PdNiSi2 (Pmn21) by DFT (r2SCAN) → ρ 6.851 g/cc, average nearest-neighbor distance 2.336 Å, a-axis lattice constant 3.391 Å, unit cell dimension b 5.387 Å, c-axis lattice parameter 5.873 Å, mean Pd-site bond distance (CN = 6) 2.447 Å
La2ScTi (Pmm2) by DFT (LDA) → ρ 6.148 g/cc, average nearest-neighbor distance 3.120 Å, a-axis lattice constant 3.296 Å, unit cell dimension b 5.240 Å, c-axis lattice parameter 5.795 Å, mean Ti-site bond distance (CN = 12) 3.260 Å
theta-tantalum nitride, under biaxial strain of +1.5% in the (0001) plane, other dimensions fixed by SevenNet-0 (machine-learned potential) → strain-induced change in total energy 10.54 meV/atom, mean in-plane stress (negative in compression) 10.01 GPa
TiWO5 (Pmn21), +1.2% (001) biaxial strain by DFT (PBE) → mean atomic volume 13.7 Å3/atom
nickel tungstate (P2/c), under uniaxial strain of +1% in the [100] direction by B3LYP (remark: not the ground state) → magnetic moment per atom 0.33 μ_B/atom
cubic perovskite potassium tantalate, +1.6% (111) biaxial strain by DFT (PBE) (remark: doubtful: the result may have an error that comes from the set-up or the analysis) → CBM effective mass 0.42 m0 [lab value: unstrained KTaO3 (perovskite, Pm-3m): electron mass 0.8 m_e (density-of-states, Seebeck coefficient)]
lutetium dihydride (Fm-3m), constrained to the LaH2 lattice by DFT (r2SCAN) → stiffness matrix element C44 20.45 GPa, isotropic Poisson ratio (VRH) -0.073, longitudinal sound velocity v_l (polycrystalline) 2.640 km s⁻¹, transverse elastic wave velocity in the polycrystal 1.929 km s⁻¹, Debye characteristic temperature from elastic data 250.4 K
fluorite-type strontium fluoride, +1.6% (110) biaxial strain by PBE+D3(BJ) → computed E_g 6.80 eV
KNbO3 (Amm2), +2% uniaxial strain along [100] by GW (G0W0@LDA) → computed minimum direct band gap 4.306 eV
Zr2Nb4C3N3 (P3m1) by vdW-DF → mean atomic volume 11.9 Å3/atom
CuGaPCl (R3m), uniaxially strained by +4.5% along [0001], zero transverse strain by PET-MAD-S 1.6 (machine-learned potential) → strain-induced change in total energy 13.71 meV/atom, applied uniaxial stress (σ > 0 for tension) 4.737 GPa
ZrWN2 (P-3m1) by PET-OMat-S (machine-learned potential) → frequency of the lowest Γ-point optical mode (negative values denote imaginary frequencies) 131.6 cm-1